Simulation summary

Task: estimate the DFT (LDA) result for As2BIn (space group R3m).
Answer: density of states within about 0.2 eV of the Fermi level 0.125 states/eV per atom

Task: estimate the GLLB-SC result for Al3InP4 (space group Pm) (at p = 1.5 GPa).
Answer: hole mass (harmonic mean over directions) 0.438 m_e

Task: estimate the DFT-PBEsol result for sphalerite (SZn) (-1% (001) biaxial strain).
Answer: density 4.249 g/cm³, mean distance to the nearest neighbour 2.313 Å, shortest distance from Zn to its first shell of neighbours 2.313 Å, longest distance from Zn to its first shell of neighbours 2.313 Å and strain normal to the (001) plane 1.208 %
In the lab, unstrained SZn (cubic, F-43m) shows a density of 4.088 g/cm³ (single crystal, 298 K).

Task: estimate the SevenNet-0 (machine-learned potential) result for Au6CdLi (space group P4/mmm) (remark: without LO-TO splitting).
Answer: highest zone-center phonon frequency 291 cm⁻¹

Q: What does DFT-PBE give for YNbO4 (space group P-4m2) (at 8 GPa)?
A: The lattice constant a is 3.553 Å, the lattice constant c is 5.325 Å, the density is 6.072 g/cm³, the mean distance to the nearest neighbour is 2.091 Å, the shortest distance from O to its first shell of neighbours is 2.018 Å and the longest distance from O to its first shell of neighbours is 2.556 Å.
Experiment gives YNbO4 (β-fergusonite, C2/c) at ambient pressure a density of 5.57 g/cm³ (calculated from cell).

Task: estimate the DFT-PBEsol result for NaLiCr2F8 (space group Immm) (+0.8% biaxial strain in the (100) plane).
Answer: lattice constant a 6.038 Å, lattice constant b 6.615 Å, lattice constant c 7.206 Å, density 3.299 g/cm³, mean distance to the nearest neighbour 1.933 Å and shortest distance from Cr to its first shell of neighbours 1.872 Å

Task: estimate the DFT-PBE result for In2Ga5AlN8 (space group P3m1) (-0.8% biaxial strain in the (0001) plane).
Answer: hole mass (harmonic mean over directions) 0.569 m_e, energy relative to the unstrained cell 1.785 meV/atom and mean in-plane stress, positive in tension -2.771 GPa

Task: estimate the DFT-r2SCAN result for FePtGe2 (space group P21) (-2.4% biaxial strain in the (001) plane).
Answer: net magnetic moment 0.0 μB per atom